First-principles data

According to r2SCAN meta-GGA, an O atom (neighbours In at 2.08 Å (which has 4 O), In at 2.20 Å (5 O), In at 2.22 Å (5 O), In at 2.23 Å (5 O); 2.3 Å from the defect) at an O vacancy (charge 0; the missing O was bonded to 3 In; nearest metals In at 1.7 Å, In at 1.9 Å, In at 2.3 Å, In at 3.1 Å and Ga at 3.3 Å) in amorphous InGaZnO_x (In/Ga/Zn molar ratio 2/1/1) (remark: not checked against measurements; a learned potential made the glass; with the core hole its sign may differ) has an initial-state O 1s core-level shift (CLS) from the mean O binding energy in the defect-free film of 0.24 eV and an initial-state contribution to the O 1s binding energy shift, referenced to the same atom with no defect present of 0.55 eV.
According to HSE06 hybrid DFT, Au_i in B-Ta2O5 (remark: this charge state isn't settled) has a d_min(Au–O), q = +5 of 1.92 Å, a d_min(Au–O), q = +3 of 1.97 Å and a d_min(Au–O), q = +1 of 2.00 Å.
At the DFT (PBEsol) level, SrPdIn4 (space group Cmcm) (r2SCAN-relaxed structure, a < c < b) shows a ballistic-limit conductance per cross-sectional area, current crossing the (001) plane of 0.429 ×10¹⁵ S/m², a ballistic-limit conductance per cross-sectional area, current crossing the (100) plane of 0.533 ×10¹⁵ S/m², a ballistic-limit conductance per cross-sectional area, current crossing the (010) plane of 0.379 ×10¹⁵ S/m², a ballistic-limit conductance per cross-sectional area, current crossing the (110) plane of 0.527 ×10¹⁵ S/m², a ballistic-limit conductance per cross-sectional area, current crossing the (101) plane of 0.501 ×10¹⁵ S/m² and a ballistic-limit conductance per cross-sectional area, current crossing the (011) plane of 0.432 ×10¹⁵ S/m².
According to r2SCAN+rVV10, the reaction Hf(MeCp)2Me(OMe) → Hf(MeCp)2(OMe)* + Me* (Hf(MeCp)2Me(OMe) = methoxo(methyl)bis(methylcyclopentadienyl)hafnium) on clean (110) surface of molybdenum (surface cell area 1.12 nm²) (remark: this method missed its lab check on barriers) has an apparent barrier (transition state vs. separated reactants) of -1.80 eV.